Computed values

When NbNaCs2OCl5 in I4mm is calculated with r2SCAN, the density is 3.550 g/cm³, the mean distance to the nearest neighbour is 2.575 Å, the lattice constant a is 7.472 Å, the lattice constant c is 9.633 Å and the mean distance from the Cl site to its first shell of neighbours is 2.579 Å.